DFT (LDA) predicts that the (110) surface of TaNaN2 (#122) (11.3 Å film) (remark: doubtful: it includes the strain energy of another functional's geometry) has an E_surf of 2.07 J/m². PBEsol+SOC gives AgCr4AlS8 (F-43m) (remark: not the ground state) a largest local spin magnetic moment μ_spin of 2.914 Bohr magnetons and a maximum absolute m_orb over all atomic sites of 0.022 Bohr magnetons. DFT-r2SCAN predicts that Au3SbBi2 (#63) has an electronic DOS in a window of about ±0.4 eV centered on the Fermi energy of 0.412 states/eV per atom. r²SCAN+SOC gives the (010) surface of Ca3Au9Sn2 (C2/m) (10.4 Å film) (remark: doubtful: it includes the strain energy of another functional's geometry) an E_surf of 0.93 J/m². PET-OMat-S (machine-learned potential) gives PbNa2I4 (#65) a Voigt–Reuss–Hill shear modulus of 6.02 GPa, a modulus of elasticity (Hill average) of 14.82 GPa and a ν_VRH of 0.230. DFT-PBEsol predicts that Pt2Pd2Fe (#8) has a formation energy of -0.10 eV atom⁻¹. vdW-DF-C09 gives neutral F in an interstitial position in RhIrBaO6 (#149) (27-atom cell, from the pure elements) (remark: doubtful: it includes the strain energy of another functional's geometry) an E_f of -1.51 eV. PET-MAD-S 1.6 (machine-learned potential) predicts that Lu substituting for Ca in CaZnHf2N4 (Cmcm) (1 in 4) has an energy of substitution of -0.35 eV. r²SCAN+SOC gives a substitutional Hf impurity at the Ca site in In3AgAu2YCa2 (#8) (1 in 6) an electronic DOS in a window of about ±0.4 eV centered on the Fermi energy of 0.421 states/eV per atom. DFT-r2SCAN gives a neutral Pd vacancy (site 1 of 3) in Cu6Pd6Ca (#12) (26-atom cell, from the pure elements) an E_f of 1.39 eV. DFT-HSE06 predicts that a substitutional Cu impurity at the Pd site in B19 PdTi (1 in 16) (remark: doubtful: the cells may differ in a second way, such as a distortion that only some of them made, so their differences needn't come from the stated change) has an electronic DOS in a window of about ±0.4 eV centered on the Fermi energy of 0.667 states/eV per atom. BLYP gives Fr4ClBr3 (#221) a theoretical maximum gap around the Fermi energy of 3.908 eV and a theoretical energy of the lowest unoccupied state relative to the highest occupied state of 3.908 eV. r²SCAN+D3(BJ)-ATM+SOC predicts that Se substituting for N in Hf6N2O (P-31m) (1 in 6) has an energy of substitution of 3.24 eV. DFT-PBEsol gives a neutral Ca vacancy in MgCa4 (#87) (25-atom cell, Ca-rich) an E_f of 1.04 eV. SevenNet-l3i5 (machine-learned potential) predicts that Al6CuRh5 (#71) has a compression modulus of 180 GPa. BLYP predicts that a substitutional Hf impurity at the Zr site (8-fold site) in Ir3Zr5 (#193) (1 in 20) (remark: doubtful: it includes the strain energy of another functional's geometry) has an energy of substitution of -0.07 eV.